one absorbed water molecule (undissociated or split into a hydroxyl pair) in an amorphous oxide with cation ratio In:Ga:Zn = 2:1:2, at a site beside a void where it rests at charge 0 as two hydroxyls, with O bonded to Ga at 1.85 Å, Zn at 1.97 Å, and O bonded to Zn at 2.01 Å, In at 2.13 Å; HSE06 (relaxed in HSE06) (remark: a learned potential made the glass; not checked against measurements, and a related check on crystals missed; one site in one model); ΔE(molecule → 2 OH) -0.44 eV